amorphous In-Ga oxide (In:Ga = 1:5), O atom (bonded to 1 In and 2 Ga; 3.06 Å from the defect) at an O vacancy (charge 0; the missing O was bonded to 3 Ga; nearest metals Ga at 1.9 Å, Ga at 2.2 Å, Ga at 2.4 Å, Ga at 2.6 Å and Ga at 3.9 Å) by r2SCAN meta-GGA (remark: not checked against measurements; a learned potential made the glass; with the core hole its sign may differ) → initial-state O 1s core-level binding energy shift relative to the O average in the defect-free film -0.31 eV, O 1s binding energy shift in the initial-state approximation, relative to the same atom without the defect -0.08 eV